Calculated properties

Ti8Zn2CaO19 (P1); r2SCAN + SOC; valence spin splitting 0.00 meV; conduction spin splitting 0.00 meV
Ba2AgIrO6 (Fm-3m); r2SCAN; reflectance (450 nm) 32 %; reflectance (550 nm) 27 %; reflectance (633 nm) 22 %; reflectance (650 nm) 21 %
C12H8Br2CuN2O5 (P-1); r2SCAN+rVV10; mean Bader basin volume (N) 12.3 Å³; mean Bader basin volume (H) 4.7 Å³; mean Bader basin volume (Cu) 10.7 Å³; mean Bader basin volume (C) 9.0 Å³; mean Bader basin volume (O) 17.0 Å³; mean Bader basin volume (Br) 32.7 Å³
Zr3GeO (Cmcm); r2SCAN; resistivity times mean free path along worst axis 49.3 ×10⁻¹⁶ Ω m²
Ti3Zr2Si4 (P2_1/c); r2SCAN; absorption of a small sphere in water (400 to 700 nm) 14 μm²/μm³; absorption of a small sphere in water (700 to 1350 nm) 5.8 μm²/μm³
ordered Sr0.5Ca1.5Pt (Pmc2_1); r2SCAN; mean interband ε2 from 800 to 2500 nm 32
Zn5Sc (P6/mmm); r2SCAN; reflectance (450 nm) 50 %; reflectance (550 nm) 52 %; reflectance (633 nm) 51 %; reflectance (650 nm) 51 %
La4Co2Cu (Cmcm); r2SCAN; electrons per atom (filled shells, La 5d) 2.3; band centre from the Fermi level (filled shells, La 5d) -1.74 eV; electrons per atom (filled shells, La 4f) 0.2; band centre from the Fermi level (filled shells, La 4f) -1.33 eV; electrons per atom (filled shells, Co 3d) 8.0; band centre from the Fermi level (filled shells, Co 3d) -1.54 eV
Ga3Pt5Ba (Cmcm); r2SCAN; field gradient Vzz (Ba) 2.79 ×10²¹ V/m²; field gradient's asymmetry (Ba) 0.05; quadrupole coupling size (Ba) 15.9 MHz; highest NQR line (Ba) 7.96 MHz
VBaN2 (Cmce); r2SCAN shifted to the HSE06 gap; refractive index at 589 nm (along a) 1.91; refractive index at 589 nm (along b) 2.90; refractive index at 589 nm (along c) 4.07
SrNiGaGe2 (I-4m2); r2SCAN; unscreened plasma energy of free electrons 3.99 eV; least unscreened plasma energy over polarisations 2.95 eV; lowest plasmon 14.51 eV; plasmonic quality −ε1/ε2 at 633 nm 0.06; sunlight absorbed by an opaque piece 45 %; daylight through a 10 nm film 27 %
CdTl6F8 (R-3); HSE06; computed least direct gap 4.11 eV; computed band gap with spin-orbit coupling 3.92 eV; computed least direct gap with spin-orbit coupling 3.94 eV
NpEuN3 (Imma); r2SCAN; sizes of spin moments (with spin-orbit coupling, Eu) 6.26 μB; sizes of spin moments (with spin-orbit coupling, Np) 0.94 μB; sizes of spin moments (with spin-orbit coupling, N) 0.16 μB; net spin moment (with spin-orbit coupling) 7.15 μB per formula unit
W13Ta3 (Amm2); r2SCAN; colour CIELAB (L*) 79; colour CIELAB (a*) 1; colour CIELAB (b*) 3; colour CIELAB (C*) 3
BaCoRuO6 (P312); r2SCAN+U; volume 14 Å³/atom
Sr2Ni4GeAs3 (P-4m2); r2SCAN; plasma frequency 4.24 eV; rms Fermi velocity 4.45 ×10⁵ m/s; resistivity times mean free path 12.8 ×10⁻¹⁶ Ω m²; lowest plasma frequency 3.13 eV; highest plasma frequency 4.69 eV; resistivity times mean free path along best axis 10.6 ×10⁻¹⁶ Ω m²